First-principles data

3-cation-layer free-standing (110) slab of α-PbO2-structured TiO2 (Pbcn), pristine surface, indexed using lattice parameters 4.5, 5.5 and 4.9 Å by r2SCAN+rVV10 (remark: not checked against measurements) -> surface stress f along the 4.88 Å cell axis (f > 0 for tension) -5.19 N/m, surface stress τ transverse to the 4.88 Å unit-cell edge (τ > 0 tensile) -2.24 N/m, absolute shear surface stress along the 4.88 Å lattice vector 0.00 N/m